| Crystal | Space group | Functional | Result |
|---|---|---|---|
| CsGaSe2-mC16 | C2/c | r²SCAN+rVV10 | density 4.50 g/cm³; energy above competing phases 24 meV/atom; cohesive energy 3.46 eV/atom |
| As1 Bi1 Cu1 Sb1 | P4/mmm, No. 123 | r2SCAN meta-GGA | density 8.40 g/cm³; energy above competing phases 225 meV/atom; cohesive energy 2.69 eV/atom; states at Fermi level 0.37 per eV per atom |
| La4 O18 Ru1 Si5 | Pm, No. 6 | r2SCAN meta-GGA | density 4.48 g/cm³; cohesive energy 6.51 eV/atom |
| B6 Cd4 O13 | I-43m, No. 217 | r2SCAN meta-GGA | density 5.04 g/cm³; energy above competing phases 24 meV/atom; cohesive energy 5.56 eV/atom |
| B2 Co1 Mn2 | Cmmm, No. 65 | r2SCAN meta-GGA | density 6.88 g/cm³; energy above competing phases 38 meV/atom; cohesive energy 5.07 eV/atom; states at Fermi level 0.34 per eV per atom |
| La1 Pd4 Sb2 | P4_2/mnm, No. 136 | r2SCAN meta-GGA | density 9.59 g/cm³; energy above competing phases 24 meV/atom; cohesive energy 4.41 eV/atom; states at Fermi level 0.51 per eV per atom |
| LaRhIn | P-62m | r²SCANh | density 8.53 g/cm³; energy above competing phases 22 meV/atom |
| As2 Bi4 S3 | P-3m1, No. 164 | vdW-DF3-opt2 | density 7.56 g/cm³; energy above competing phases 50 meV/atom |
| hexafluoroethane (C2F6) | C2/m, No. 12 | r²SCAN+rVV10 | density 2.49 g/cm³; energy above competing phases 66 meV/atom; cohesive energy 4.43 eV/atom |
| NZP-type calcium zirconium phosphate | - | r²SCAN+rVV10 | density 3.19 g/cm³; energy above competing phases 5 meV/atom; cohesive energy 6.35 eV/atom |
| Au4 Sc5 Tl1 | P4/mmm, No. 123 | r2SCAN meta-GGA | density 10.05 g/cm³; energy above competing phases 7 meV/atom; cohesive energy 4.32 eV/atom; states at Fermi level 0.66 per eV per atom |
| Ge1 O4 Sn1 | P-42_1m, No. 113 | r²SCAN+rVV10 | density 6.68 g/cm³; energy above competing phases 40 meV/atom; cohesive energy 5.04 eV/atom |
| CdS2O7 | P21/c | r2SCAN meta-GGA | density 3.42 g/cm³; energy above competing phases -48 meV/atom; cohesive energy 4.10 eV/atom |
| Ba4TiSb4 | P-43n | r²SCAN+rVV10 | density 4.98 g/cm³; energy above competing phases 0 meV/atom; cohesive energy 3.95 eV/atom |
| VCr3Ga2C2 | P3m1 | r2SCAN meta-GGA | density 6.70 g/cm³; energy above competing phases 24 meV/atom; cohesive energy 4.72 eV/atom; states at Fermi level 0.58 per eV per atom |
| lithium chlorosulfonate (LiSO3Cl) | C2/m, No. 12 | r2SCAN meta-GGA | density 1.97 g/cm³; energy above competing phases -24 meV/atom; cohesive energy 3.93 eV/atom |
| La3NbSb5 | P63/mcm | r²SCAN+rVV10 | density 7.47 g/cm³; energy above competing phases 42 meV/atom; cohesive energy 4.80 eV/atom; states at Fermi level 0.43 per eV per atom |
| Ba2 Ga1 Ge1 N1 | P2_1/m, No. 11 | r2SCAN meta-GGA | density 5.29 g/cm³; energy above competing phases -46 meV/atom; cohesive energy 3.87 eV/atom |
| Al1 Cr1 Cu1 | P4/nmm, No. 129 | r2SCAN meta-GGA | density 6.18 g/cm³; energy above competing phases 59 meV/atom; cohesive energy 3.80 eV/atom; states at Fermi level 0.49 per eV per atom |
| Fe1 Ni15 O32 Si8 | C2/m, No. 12 | r²SCAN+U | density 5.29 g/cm³; energy above competing phases 3 meV/atom |
| C2 Ga1 Mo1 Nb2 | P6_3/mmc, No. 194 | r2SCAN meta-GGA | density 7.97 g/cm³; energy above competing phases 145 meV/atom; cohesive energy 6.45 eV/atom; states at Fermi level 0.45 per eV per atom |
| C7 Mg16 Si1 | Fm-3m, No. 225 | r²SCANh | density 2.45 g/cm³; energy above competing phases 214 meV/atom |
| In2 S2 Se1 | I4_1md, No. 109 | r²SCAN+rVV10 | density 4.10 g/cm³; energy above competing phases 70 meV/atom; cohesive energy 3.50 eV/atom |
| Mn2TiSe4 | Cm | r2SCAN meta-GGA | density 5.33 g/cm³; energy above competing phases 47 meV/atom; cohesive energy 4.08 eV/atom; states at Fermi level 0.10 per eV per atom |